{"compound": "short-circuited WN(0001)/Hf0.5Zr0.5O2(001)/WN(0001) capacitor with a polar Pca2_1 film and W-terminated electrodes", "system": "thickness = 8 cation planes, ordered alloy configuration, misfit strain applied to the NiAs-type WN electrodes, abrupt interfaces and a single domain assumed, polarization w.r.t. nonpolar cubic fluorite", "method": "r²SCAN+rVV10", "remark": "not checked against measurements", "min. principal electrode strain for lattice matching to the film (tensile > 0) [%]": -7.2, "maximum in-plane principal strain applied to the electrode to match the film (positive for tension) [%]": 2.9}